| formula | symmetry | case | functional | result |
|---|---|---|---|---|
| cubic GaAs | F4̄3m, #216 | As primary knock-on atom (PKA), coordination 4 Ga, 144-atom box, 0 K, recoil angle ≈3° to [100] and 52° to a PKA-to-neighbor bond vector, impact parameter b = 1.9 Å for Ga 4.3 Å ahead | r²SCAN molecular dynamics | farthest excursion of the struck atom (after a recoil of 6.91 eV) 1.57 Å; farthest excursion of the struck atom (after a recoil of 9.95 eV) 2.60 Å; farthest excursion of the struck atom (after a recoil of 11.9 eV) 3.12 Å; farthest excursion of the struck atom (after a recoil of 13.1 eV) 5.23 Å; farthest excursion of the struck atom (after a recoil of 14.3 eV) 5.39 Å |
| cubic Ge | Fd3̄m, #227 | Ge primary knock-on atom (PKA), coordination 4 Ge, 144-atom box, 0 K, recoil angle ≈3° to [111] and 3° to a PKA-to-neighbor bond vector, impact parameter b = 0.1 Å for Ge 2.5 Å ahead | r²SCAN molecular dynamics | farthest excursion of the struck atom (after a recoil of 6.91 eV) 0.79 Å; farthest excursion of the struck atom (after a recoil of 8.29 eV) 0.84 Å; farthest excursion of the struck atom (after a recoil of 9.95 eV) 1.38 Å; farthest excursion of the struck atom (after a recoil of 10.9 eV) 1.36 Å; farthest excursion of the struck atom (after a recoil of 11.9 eV) 0.94 Å |
| Si₂N₂O | - | O primary knock-on atom (PKA), 200-atom sinoite supercell with a > b > c at 0 K, struck atom 2-fold coordinated by Si, momentum tilted approx. 3° from [01̄0], at 100° to the direction of a bonded atom | r²SCAN molecular dynamics | farthest excursion of the struck atom (after a recoil of 11.9 eV) 2.28 Å; farthest excursion of the struck atom (after a recoil of 13.1 eV) 3.69 Å; farthest excursion of the struck atom (after a recoil of 14.3 eV) 4.36 Å |
| Si₃N₄ | - | Si primary knock-on atom (PKA), β-Si₃N₄ structure, PKA coordinated by 4 N, 182-atom supercell, 0 K, recoil direction [0.23 0.03 -0.26 1], 60° from the direction to a bonded neighbor, impact parameter 1.2 Å with the N atom 3.4 Å ahead | r²SCAN molecular dynamics | farthest excursion of the struck atom (after a recoil of 32.6 eV) 3.28 Å; farthest excursion of the struck atom (after a recoil of 35.7 eV) 4.00 Å |
| Al₂O₃ | - | O primary knock-on atom (PKA), corundum phase, site bonded to 4 aluminum atoms, 190-atom box at 0 K, knock-on in the [1 -0.64 -0.36 -0.5] direction, 54° from head-on with a bonded neighbor, initial line of flight missing the oxygen atom 2.6 Å ahead by 0.7 Å | r²SCAN molecular dynamics | farthest excursion of the struck atom (after a recoil of 11.9 eV) 1.44 Å; farthest excursion of the struck atom (after a recoil of 14.3 eV) 1.60 Å; farthest excursion of the struck atom (after a recoil of 17.2 eV) 1.82 Å; farthest excursion of the struck atom (after a recoil of 20.6 eV) 2.33 Å; farthest excursion of the struck atom (after a recoil of 24.8 eV) 3.58 Å; farthest excursion of the struck atom (after a recoil of 29.7 eV) 3.75 Å |
| hexagonal AlN | P6₃mc, #186 | Al primary knock-on atom (PKA), wurtzite structure, bonded to 4 N, 192-atom cell at 0 K, kicked along [0.78 0.11 -0.89 -1], 52° from pointing at a bonded neighbour, on a line that passes 1.0 Å from the Al atom 4.2 Å ahead | r²SCAN molecular dynamics | farthest excursion of the struck atom (after a recoil of 11.9 eV) 1.69 Å; farthest excursion of the struck atom (after a recoil of 14.3 eV) 2.06 Å; farthest excursion of the struck atom (after a recoil of 17.2 eV) 2.47 Å; farthest excursion of the struck atom (after a recoil of 20.6 eV) 2.78 Å; farthest excursion of the struck atom (after a recoil of 24.8 eV) 3.02 Å; farthest excursion of the struck atom (after a recoil of 29.7 eV) 3.22 Å |
| Si | Fd-3m | recoiling Si atom, bonded to 4 Si, 144-atom cell at 0 K, kicked along [0.72 1 0.27], 24° from pointing at a bonded neighbour, on a line that passes 1.0 Å from the Si atom 2.1 Å ahead | r²SCAN molecular dynamics | farthest excursion of the struck atom (after a recoil of 6.91 eV) 1.06 Å; farthest excursion of the struck atom (after a recoil of 8.29 eV) 1.29 Å; farthest excursion of the struck atom (after a recoil of 9.95 eV) 1.73 Å; farthest excursion of the struck atom (after a recoil of 11.9 eV) 2.19 Å; farthest excursion of the struck atom (after a recoil of 14.3 eV) 2.52 Å; farthest excursion of the struck atom (after a recoil of 17.2 eV) 2.73 Å |
| cubic ordered Si₀.₅Ge₀.₅ | F4̄3m, #216 | Si primary knock-on atom (PKA), [0.34 0.92 -1] knock-on in a 144-atom cell at 0 K, 4-fold coordinated by Ge, launched 49° from the vector to a bonded neighbour, initial line of flight passing 1.0 Å from the Si atom 3.8 Å ahead | r²SCAN molecular dynamics | farthest excursion of the struck atom (after a recoil of 6.91 eV) 2.46 Å; farthest excursion of the struck atom (after a recoil of 8.29 eV) 2.86 Å; farthest excursion of the struck atom (after a recoil of 9.95 eV) 3.44 Å; farthest excursion of the struck atom (after a recoil of 10.9 eV) 4.99 Å; farthest excursion of the struck atom (after a recoil of 11.9 eV) 5.09 Å |